Computed values

GGA-PBEsol run on Lu2MnNi3Ge4 (C222, No. 21) finished: mean Ni–neighbor distance (4 nearest neighbors) = 2.320 Å